Calculated properties

According to rVV10, RePtMo₂S₈ (P-6m2, No. 187) has a lowest optical phonon frequency at Γ (imaginary shown as negative) of 15.49 1/cm. According to r2SCAN, SrSiF₆ (R-3, No. 148) has a lowest optical phonon frequency at Γ (imaginary shown as negative) of 103.8 1/cm, a ⟨ε_∞⟩ of 1.940, an orientationally averaged refractive index in the long-wavelength limit of 1.393 and a n_e − n_o of 0.004. According to PBEsol, BeZnS₂ (I-42d, No. 122) has a lowest optical phonon frequency at Γ (imaginary shown as negative) of 112.3 1/cm, a ⟨ε_∞⟩ of 5.784, a lattice thermal conductivity at 300 K, averaged over x, y and z of 21.09 W/m·K, a κ_lat ⊥ c at 300 K of 21.35 W/m·K, a c-axis phonon thermal conductivity κ_ph at T = 300 K of 20.56 W/m·K and a Tr(κ_L)/3 at 300 K with zero isotopic mass variance of 22.41 W/m·K. According to HSE06, TaRuCo (P6₃/mmc, No. 194) has a lowest optical phonon frequency at Γ (imaginary shown as negative) of 96.86 1/cm. At the r2SCAN level, NaInPbO₄ (I-4, No. 82) shows a lowest optical phonon frequency at Γ (imaginary shown as negative) of 120.5 1/cm, a ⟨ε_∞⟩ of 3.680 and an orientationally averaged refractive index in the long-wavelength limit of 1.919. At the PET-OMat-S (machine-learned potential) level, CaCo₃ZnAl (P2/m, No. 10) shows a lowest optical phonon frequency at Γ (imaginary shown as negative) of 125.9 1/cm. At the r2SCAN level, Sc₈Zr₂ZnHg (I4/mmm, No. 139) (+2% uniaxial strain parallel to [110]) shows a lowest optical phonon frequency at Γ (imaginary shown as negative) of 58.62 1/cm. According to PBEsol, LaNi₄Sn (Cmmm, No. 65) has a lowest optical phonon frequency at Γ (imaginary shown as negative) of 92.08 1/cm. According to r2SCAN, Mg₆SO₃Se₂ (P1, No. 1) has a lowest optical phonon frequency at Γ (imaginary shown as negative) of 73.39 1/cm, a ⟨ε_∞⟩ of 3.966 and an orientationally averaged refractive index in the long-wavelength limit of 1.992. At the PBEsol level, HgMn₃STe₃ (Amm2, No. 38) (remark: not the ground state) shows a lowest optical phonon frequency at Γ (imaginary shown as negative) of 22.86 1/cm. At the Stillinger-Weber (force field) level, Cd₂Hg₃Zn₃S₈ (P3m1, No. 156) shows a lowest optical phonon frequency at Γ (imaginary shown as negative) of 25.73 1/cm. According to r2SCAN, LaPdSi (P-6m2, No. 187) has a lowest optical phonon frequency at Γ (imaginary shown as negative) of 94.37 1/cm. At the PBEsol level, CdSnO₃ (Cmcm, No. 63) shows a lowest optical phonon frequency at Γ (imaginary shown as negative) of 67.73 1/cm. At the PET-OMAD-S (machine-learned potential) level, ZrAgGa₂ (P4/mmm, No. 123) shows a lowest optical phonon frequency at Γ (imaginary shown as negative) of 87.10 1/cm. At the PET-MAD-S 1.6 (machine-learned potential) level, VNbWC₃ (I4mm, No. 107) (uniaxial [100] strain of +1.5%, laterally clamped) shows a lowest optical phonon frequency at Γ (imaginary shown as negative) of 51.49 1/cm. At the HSE06 level, ZrVP (I4/mmm, No. 139) shows a lowest optical phonon frequency at Γ (imaginary shown as negative) of 150.0 1/cm. According to r2SCAN+D3(BJ), Hf₃Se₂ (I4/mmm, No. 139) (+0.5% uniaxial strain parallel to [110]) has a lowest optical phonon frequency at Γ (imaginary shown as negative) of 72.90 1/cm. At the PET-OMat-S (machine-learned potential) level, TiBiS₂ (P-6m2, No. 187) shows a lowest optical phonon frequency at Γ (imaginary shown as negative) of 45.08 1/cm. At the LDA level, Ca₂AuMg (P4/mmm, No. 123) shows a lowest optical phonon frequency at Γ (imaginary shown as negative) of 32.65 1/cm. At the PET-OMAD-S (machine-learned potential) level, RbBeSb (P-6m2) shows a lowest optical phonon frequency at Γ (imaginary shown as negative) of 70.95 1/cm. According to PBEsol, Sr₄Sc₄In₃Ga (I4mm, No. 107) (+1% uniaxial strain parallel to [110]) has a lowest optical phonon frequency at Γ (imaginary shown as negative) of 57.01 1/cm. At the PET-MAD-S 1.6 (machine-learned potential) level, TiZn₂Ge (P4/mmm, No. 123) shows a lowest optical phonon frequency at Γ (imaginary shown as negative) of 135.4 1/cm. According to PBEsol, CdBeZn₂S₄ (P3m1, No. 156) (strained +4.5% in shear between [1-100] and [0001]) has a lowest optical phonon frequency at Γ (imaginary shown as negative) of 42.37 1/cm, a ⟨ε_∞⟩ of 5.980 and an orientationally averaged refractive index in the long-wavelength limit of 2.446. At the LDA level, ordered YTe₀.₅Se₁.₅ (P-4m2, No. 115) shows a lowest optical phonon frequency at Γ (imaginary shown as negative) of 68.71 1/cm.